Simulation summary

tetragonal AlGaCo [I4/mmm] / DFT-r2SCAN / largest atomic magnetic moment 0.73 Bohr magnetons / ferromagnetic stabilization energy relative to the lowest competing magnetic order -14 meV per magnetic atom
GaSn3As5 [Cm] / r2SCAN+rVV10 / magnetic moment per atom 0.0 Bohr magnetons per atom
monoclinic Zn2SrTe2O7 [C2] / DFT-r2SCAN / enthalpy of formation -1.7 eV per atom
Re3Se4F [P-1], (001) surface / r2SCAN+rVV10 / γ_surf 0.2 J m⁻²
hexagonal Os5Mo2Th3 [P-6m2] / DFT-r2SCAN / atomic volume 19 Å^3/atom
BaRuI6 [P-31m] / DFT-r2SCAN / enthalpy of formation -0.7 eV per atom
monoclinic VSc2Te5 [C2] / r2SCAN+rVV10 / density ρ 5.72 g/cc / formation energy ΔE_cp relative to the most competing phases 18 meV atom⁻¹ / atomisation energy per atom 4.32 eV per atom
monoclinic NiSi2S5 [C2/m] / r2SCAN+rVV10 / atomic volume 21 Å^3/atom
Ag3PtSbTe4 [Pbca] / r2SCAN+rVV10 / magnetic moment per atom 0.0 Bohr magnetons per atom
CrVSiO5 [C2/c] / DFT-r2SCAN / maximum altermagnetic splitting ΔE_max 0.31 eV / avg. altermagnetic splitting ΔE_avg 0.073 eV / energy of the lowest non-altermagnetic order relative to the lowest altermagnetic order 0.8 meV per magnetic atom
LiCaAs [P-62m], (10-11) surface / DFT-r2SCAN / γ_surf 0.9 J m⁻²
orthorhombic Cr3Zr2Si5 [Ima2] / DFT-r2SCAN / enthalpy of formation -0.4 eV per atom